First-principles data

- monoclinic CuGaBr4 (space group C2/m, no. 12), uniaxially strained by -0.5% along [010]: PBE+D3(BJ) energy relative to the unstrained cell 0.251 meV/atom
- Ti2CN (space group R-3m), +1.6% uniaxial strain along [0001]: GFN1-xTB (tight binding) energy relative to the unstrained cell 2.558 meV/atom, uniaxial stress, positive in tension 5.052 GPa
- tetragonal LaBiAl2O6 (space group I-42m, no. 121), uniaxially strained by -1% along [001]: GGA-PBEsol energy relative to the unstrained cell 0.919 meV/atom, uniaxial stress, positive in tension -2.562 GPa
- tetragonal CaIn2Si2 (space group P4mm, no. 99), (001) biaxial strain, ε = +2%: GGA-PBEsol energy relative to the unstrained cell 5.965 meV/atom, mean in-plane stress, positive in tension 1.866 GPa
- Ni6GaBi (space group Pmm2), +4.5% biaxial strain in the (010) plane: GGA-PBE energy relative to the unstrained cell 34.78 meV/atom, mean in-plane stress, positive in tension 9.557 GPa
- monoclinic ordered W0.25Mo0.75N (space group C2/m, no. 12), (100) biaxial strain, ε = -2.4%: PET-MAD-S 1.6 (machine-learned potential) energy relative to the unstrained cell 20.11 meV/atom, mean in-plane stress, positive in tension -14.24 GPa
- monoclinic ordered Cd0.5Zn0.5WO4 (space group P2, no. 3), uniaxially strained by +1% along [010]: CHGNet 0.3.0 (machine-learned potential) energy relative to the unstrained cell 0.283 meV/atom, uniaxial stress, positive in tension 0.733 GPa
- L10 NiFe (space group P4/mmm), -1.5% biaxial strain in the (100) plane: EAM (force field) energy relative to the unstrained cell 4.754 meV/atom, mean in-plane stress, positive in tension -4.581 GPa